Computed values

Crystal  Case  Method  Remark  Standard deviation over atoms of the initial-state In 1s shift [eV]  Lowest initial-state In 1s binding-energy shift (relative to their mean) [eV]  Highest initial-state In 1s binding-energy shift (relative to their mean) [eV]
melt-quenched amorphous InGaZnO4 (quench rate 270 K/ps)  24 In atoms, pristine, quenched model 4  r²SCAN  not checked against measurements; a learned potential made the glass  0.22  -0.56  0.50